DFT results

* gaseous YCl2(OEt): PBE0-D3(BJ) r(Y-Cl) between the central atom and the ligand 2.466 Å, r(Y-O) between the central atom and the ligand 1.968 Å, q_IAO of the central Y 1.35 e, central-atom Y charge from Bader charge analysis 2.19 e
* gaseous YCl3(PH3)⁺, doublet, cation of: trichloro(phosphine)yttrium: ωB97X-D3(BJ) centre-to-ligand Y–Cl distance 2.428 Å, Y–P distance 3.003 Å, minimum Cl-Y-Cl angle 102 deg, largest chlorine–yttrium–chlorine bond angle 103 deg, Cl-Y-P bond angle 64 deg
* gaseous YCl2(NHtBu): PBE0-D3(BJ) r(Y-Cl) between the central atom and the ligand 2.462 Å, r(Y-N) between the central atom and the ligand 2.097 Å, q_IAO of the central Y 1.29 e, central-atom Y charge from Bader charge analysis 2.13 e
* gaseous YCl3(NHMe2): PBE0-D3(BJ) r(Y-Cl) between the central atom and the ligand 2.467 Å, r(Y-N) between the central atom and the ligand 2.402 Å, q_IAO of the central Y 1.20 e, central-atom Y charge from Bader charge analysis 2.13 e
* gaseous YCl3, name: yttrium trichloride: ωB97X-D3(BJ) centre-to-ligand Y–Cl distance 2.433 Å, Cl–Y–Cl angle 120 deg
* gaseous YCl2(OEt)⁺, doublet, cation of: dichloro(ethoxo)yttrium: ωB97X-D3(BJ) centre-to-ligand Y–Cl distance 2.376 Å, Y–O distance 2.246 Å, Cl–Y–Cl angle 117 deg, Cl-Y-O bond angle 101 deg
* gaseous YCl2I, name: dichloroiodoyttrium: ωB97X-D3(BJ) centre-to-ligand Y–Cl distance 2.427 Å, Y–I distance 2.767 Å, Cl–Y–Cl angle 119 deg, Cl-Y-I bond angle 120 deg